Computed values

Calculations on neutral antisite Zr on the Ti sublattice in ordered Zr0.25Ti0.75N (space group Pm-3m) (32-atom cell) with AM05 yield an electronic density of states near the Fermi level (within about 0.4 eV) of 0.389 states/eV per atom.